Calculations on silicon-site vanadium adjacent to carbon-site chlorine in 4H-SiC (4H polytype, charge -1, Cs symmetry) with r2SCAN yield a mean distance from Cl to 2 Si neighbours (for the defect's Cl) of 2.217 Å and a net spin moment of 3 μB.